* hydroxylated α-cristobalite SiO₂(101) (single silanols, 4.9 OH/nm²), band of the O-H stretch of weakly hydrogen-bonded OH bonded to Si (one mode per cell) at the reacting site before the step Ge-O-H* + Hf(NMe2)4 → Ge-O-Hf(NMe2)3* + HNMe2 (earlier: GeCl4 binds at O-H and loses Cl as HCl, then H2O replaces the grafted group's Cl with OH, releasing HCl (three times)), 1.6 nm² cell: r2SCAN+rVV10 (remark: such values missed their lab check in r2SCAN+rVV10; rough for a hydrogen-bonded group) Morse-corrected vibrational frequency 3561 cm-1